Computed values

According to r2SCAN+rVV10//rev-vdW-DF2, the reaction MoO2(acac)2* → MoO2(acac)* + acac* on Mo(110) precovered with 9.1 NH per nm² (1.75 nm² cell, acac: acetylacetonate) (remark: the same calculation in rev-vdW-DF2 missed its lab check on clean surfaces' barriers; the layer rearranges into a higher form than its reference, and a lower one may exist; the layer has a lower arrangement that the search missed; the barrier may be too high, as the path starts above the reactants' lowest state; only an estimate, as no saddle converged) has an Ea from the adsorbed reactant of 2.53 eV. At the rev-vdW-DF2 level, Ru(dmbd)(CO)3* → Ru(CH3C(CH)C(CH2)CH3)(CO)3* + H* on Ru(0001) at 7.5 CO per nm² precoverage (1.59 nm² cell, dmbd: 2,3-dimethylbutadiene) (remark: this method missed its lab check on clean surfaces' barriers; the barrier may be too high, as the path starts above the reactants' lowest state; only an estimate, as no saddle converged) shows an Ea from the adsorbed reactant of 0.95 eV and a TS energy vs. gas-phase reactant of -2.36 eV. At the rev-vdW-DF2 level, the reaction Ti(CH3)Cl3* → TiCl3* + CH3* on Si-terminated C49-TiSi2(021) (axes a < c < b) (remark: this method missed its lab check; an adsorbed state has a lower form, perhaps behind a barrier; DFT didn't follow the whole path) shows an Ea from the adsorbed reactant of 0.43 eV. According to r2SCAN+rVV10//rev-vdW-DF2, the acetylacetonate complex Rh(acac)(CO)2* splitting into Rh(acac)(CO)* and CO* on Rh(211) precovered to 5.6 Al per nm² (1.78 nm² cell, acac: acetylacetonate) (remark: the same calculation in rev-vdW-DF2 missed its lab check on clean surfaces' barriers; it may split as it lands; the slab's lower magnetic state isn't used) has an Ea from the adsorbed reactant of 0.17 eV. According to r2SCAN+rVV10//rev-vdW-DF2, the reaction IrCl(CO)3* → Ir(CO)3* + Cl* on Ir(111) precovered with 6.8 Cl per nm² (1.03 nm² cell) (remark: the same calculation in rev-vdW-DF2 missed its lab check on clean surfaces' barriers; the barrier may be too high, as the path starts above the reactants' lowest state; the saddle has no imaginary mode on a rigid slab) has an Ea from the adsorbed reactant of 0.67 eV, a TS energy vs. gas-phase reactant of -1.37 eV and a difference in gas-referenced transition-state energy between the covered and clean surfaces (covered − clean) of 2.39 eV. According to optB88-vdW//rev-vdW-DF2, H–P bond cleavage in adsorbed PH, leaving H* and P*, on RuAl(110) with mixed Al/Ru termination (remark: the same calculation in rev-vdW-DF2 missed its lab check) has an Ea from the adsorbed reactant of 0.32 eV. At the optB88-vdW//rev-vdW-DF2 level, cyclo[CCHCH2CHCHCHCHCH](ads) → cyclo[CCCH2CHCHCHCHCH](ads) + H(ads) over Al/Cu-terminated θ-CuAl2(101) (remark: the same calculation in rev-vdW-DF2 missed its lab check) shows an Ea from the adsorbed reactant of 1.16 eV. At the optB88-vdW//rev-vdW-DF2 level, the surface reaction CH3NH2* → CH2NH2* + H* over η2-CuAl(001) (Al/Cu termination, b < c < a setting) (remark: the same calculation in rev-vdW-DF2 missed its lab check) shows an Ea from the adsorbed reactant of 1.53 eV and a TS energy vs. gas-phase reactant of 0.15 eV. According to RPBE//rev-vdW-DF2, the reaction SiH2F* → SiH2* + F* on Co/Si-terminated CoSi2(110) has an Ea from the adsorbed reactant of 0.91 eV. At the r2SCAN+rVV10//rev-vdW-DF2 level, Cl transfer from adsorbed NiCl2 to the Ni/Si-terminated NiSi(010) surface (unit cell with b < a < c) to give NiCl* and Cl* (remark: the same calculation in rev-vdW-DF2 missed its lab check; the saddle has no imaginary mode on a rigid slab; it probably has a faster way to split) shows an Ea from the adsorbed reactant of 0.05 eV and a TS energy vs. gas-phase reactant of -3.67 eV.